Simulation summary

Task: estimate the r²SCAN with half a core hole result for an O atom (of a hydroxyl; neighbours Ga at 1.88 Å (which has 4 O), Zn at 2.10 Å (5 O), Zn at 2.23 Å (5 O); H at 0.973 Å; 0.97 Å from the defect) at interstitial H (charge +1; as a hydroxyl; nearest metals Ga at 2.4 Å, Zn at 2.5 Å, Zn at 2.7 Å, Zn at 2.8 Å and Ga at 2.9 Å) in InGaZnO4 in the amorphous state (1 eV broadening, energy scale calibrated to ZnO's measured peak) (remark: not checked against measurements; a learned potential made the glass; includes a lasting rearrangement of the glass).
Answer: peak absorption cross section at the oxygen K edge (1st peak out of 2) 1.68 Mb and O K-edge absorption cross section at the 2nd of 2 peaks 0.49 Mb